C in Fd-3m, in shear on (110) along [1-10], other stresses relaxed | r²SCAN | d(C–C) (most elongated C–C bond, shear strain γ = 38.5%) 1.661 Å | d(C–C) (most elongated C–C bond, shear strain γ = 40.2%) 1.680 Å | d(C–C) (most elongated C–C bond, shear strain γ = 42%) 1.697 Å | d(C–C) (most elongated C–C bond, shear strain γ = 45.5%) 1.744 Å